Calculated properties

Compound	System	Method	Remark	Result
native-oxide model for ruthenium consisting of a disordered RuO$_{2}$ layer on Ru(0001) with 3.8 OH per square nanometre	HfCl4 adsorbed, 1.57 nm² of surface per supercell	r2SCAN+rVV10	includes a change of the surface's moments; one patch of a glass that a learned potential made	shortest distance from the molecule's Hf to the surface's O 2.04 Å; shortest distance from the molecule's Cl to the surface's Ru 2.39 Å; largest Hf-Cl bond stretch on adsorption 14 %; q$_{Bader}$ of the adsorbed molecule 0.15 e
native oxide of tungsten, modeled as amorphous WO$_{3}$ with 4.1 OH per nm²	HfCl4 adsorbed on a full inhibitor layer of bis(dimethylamino)dimethylsilane (bound by SiMe2(NMe2)2 + 2 H* → SiC4H13N* + C2H7N; 2.0 per nm²), 1.46 nm² of surface per supercell	r2SCAN+rVV10	one patch of a glass that a learned potential made	shortest distance from the molecule's Hf to the surface's O 2.05 Å; precursor Hf height above the top non-hydrogen atom of the undisturbed layer 0.4 Å; q$_{Bader}$ of the adsorbed molecule -0.13 e